We ran MACE-MPA-0 (machine-learned potential) on Y3Ag2 (space group P4/mbm) and found that its average volume per atom is 27 Å³/atom. When a (0 0 1)-oriented surface of wulfenite (PbMoO4) (space group I41/a, tetragonal) (12.0 Å film) is calculated with r²SCAN+rVV10, the ionization energy is 7.2 eV.